With r²SCAN, we obtain for the (11-22) surface of Ti3MoIr2 (space group P-3m1) an E_surf of 3.08 J/m².
With r²SCAN+rVV10, we obtain for the monoclinic TiSeCl(102) surface (space group No. 11) an E_surf of 0.30 J/m².